rhombohedral Bi1 Sb1 V3 (R-3m), (0001)-plane biaxial strain: -0.5% by MS2 => density of states within about 0.2 eV of the Fermi level 0.932 states/eV per atom
hexagonal tin (P63/mmc) by r2SCAN+D3(BJ) => density of states within about 0.2 eV of the Fermi level 0.020 states/eV per atom, energy relative to the diamond structure 6.71 meV/atom
trigonal Ga7 In1 Se8 (P3m1), +1.2% shear, axes [1-100] and [0001] by PBE+D3(BJ) => hole mass (harmonic mean over directions) 0.192 m_e, energy relative to the unstrained cell 0.135 meV/atom, shear stress 0.131 GPa
monoclinic Ge2 S3 Sn1 (Cm) by DFT (PBE) => formation energy -0.3 eV/atom
LuInGa2O6 (P-3m1), on the lattice of ScInGa2O6 by PBE0 => calculated smallest direct gap 4.842 eV
triclinic Mg1 Ni6 O8 (P-1) by PBE+U => volume 13 Å³/atom
LaYAl2O6 (R32), -1.5% biaxial strain in the (0001) plane, other dimensions held by DFT (PBE) => lowest optical phonon at the zone centre (negative if imaginary) -94.78 cm⁻¹, mean electronic relative permittivity 4.468, long-wavelength refractive index (mean over directions) 2.114, birefringence (extraordinary less ordinary index) -0.031
orthorhombic Ge2 Ti1 Zr1 (Pmma) by PET-OMat-S (machine-learned potential) => volume 18 Å³/atom
cubic sodium arsenide (Fm-3m), uniaxial strain ∥ [110]: -1.5%, transverse dimensions constant by SevenNet-0+D3(BJ) (machine-learned potential) (remark: without LO-TO splitting) => highest zone-center phonon frequency 192 cm-1
anatase hafnia (I41/amd), (001)-plane biaxial strain: +1% by DFT (PBEsol) (remark: doubtful) => hole mass (harmonic mean over directions) 1.645 m_e
hexagonal Mo1 S4 Sn1 (P-6m2) by PET-OMat-S+D3(BJ) (machine-learned potential) => volume 20 Å³/atom
trigonal Co7 Rh3 (P3m1), (0001)-plane biaxial strain: -1% by DFT (PBEsol) => density of states within about 0.2 eV of the Fermi level 1.051 states/eV per atom, spin polarisation near the Fermi level -21.56 %, largest spin moment on one atom 1.728 μB, mean in-plane stress, positive in tension -5.711 GPa
NaCl-type mercury sulfide by revPBE => calculated band gap 0.0 eV; vs measured: HgS (α (cinnabar), P3121): band gap 2.03 eV (298 K, direct)
S3 Se1 Zr2, isolated sheet, same cell size and shape as Sn2S3Se by DFT (r2SCAN) => ionization energy 6.5 eV
gallium selenide, isolated sheet by PBE+D4 => ionization energy 5.8 eV
monoclinic Ge1 O8 Zr3 (P2/m) by DFT (LDA) => mean electron effective mass 0.55 m_e